formula  case  theory  remark  total binding energy of the two co-adsorbed molecules before reaction (negative if bound) [eV]  reaction energy from the separated reactants to the separated products [eV]  final-state energy before desorption, relative to the separated reactants [eV]  E_des of both gaseous products [eV]
Si(111), with one H on each top Si atom  etch step (*Si)3SiH + H2O(g) + H2O(g) → (*Si)3Si(OH) + H2(g) + H2O(g) (H2O replacing H, with a second H2O as the proton's relay), 1.15 nm² cell  RPBE//r2SCAN+rVV10  not checked against measurements  0.04  -0.38  -0.44  0.06